compound & space group & case & theory & remark & result \\
\hline
Ti$_4$WCu$_3$ & P4/mmm & - & PBEsol & - & electron spin polarization in an energy window around E$_F$ 0.16 %; Hill shear modulus 51.66 GPa; Hill-averaged Young's modulus 139.2 GPa; elastic constant C$_{11}$ 205.1 GPa; elastic constant C$_{12}$ 144.9 GPa; elastic constant C$_{13}$ 123.8 GPa \\
Ni$_7$Ag & Fm$\bar{3}$m & - & r2SCAN & - & electron spin polarization in an energy window around E$_F$ -78.70 %; highest spin moment of any atom 0.823 μB \\
IrRh$_5$Ni$_3$ & P31m & - & r2SCAN & - & electron spin polarization in an energy window around E$_F$ -8.28 %; highest spin moment of any atom 0.825 μB \\
ZrCrAu$_8$ & P4/m & at the lattice parameters of ZrTiAu$_8$ & WC & doubtful & electron spin polarization in an energy window around E$_F$ 41.59 % \\
Ti$_4$WCo$_5$ & P4/mmm & - & PBEsol & doubtful & electron spin polarization in an energy window around E$_F$ -4.47 % \\
VGe$_2$ & P6$_2$22 & at the lattice parameters of TiGe$_2$ & PBEsol & doubtful & electron spin polarization in an energy window around E$_F$ 6.08 %; highest spin moment of any atom 0.123 μB \\
CoAg$_5$ & Cmmm & - & HSEsol & not the ground state; doubtful & electron spin polarization in an energy window around E$_F$ -4.27 % \\
NdRh₂Pt₃ & Cmmm, orthorhombic & - & PBEsol+U & - & electron spin polarization in an energy window around E$_F$ 2.01 %; highest spin moment of any atom 3.018 μB \\
Sc$_3$CoIn$_2$ & P4/mmm & +2.4% (110) biaxial strain & PBEsol & doubtful & electron spin polarization in an energy window around E$_F$ -5.42 %; E(ε) − E(0) 10.54 meV per atom \\
VCrIr$_3$Mn$_3$ & P$\bar{6}$m2 & +2% strain along the [11$\bar{2}$0] axis, no transverse cell relaxation & r2SCAN & doubtful & electron spin polarization in an energy window around E$_F$ -17.97 %; highest spin moment of any atom 3.319 μB \\
SrNi$_2$Cu$_3$ & P6/mmm & at the lattice parameters of SrNi$_2$Zn$_3$ & LAK & - & electron spin polarization in an energy window around E$_F$ -46.96 %; highest spin moment of any atom 0.254 μB \\
CaFeF$_6$ & R$\bar{3}$ & - & SOGGA11 & - & electron spin polarization in an energy window around E$_F$ -100 %; highest spin moment of any atom 1.699 μB \\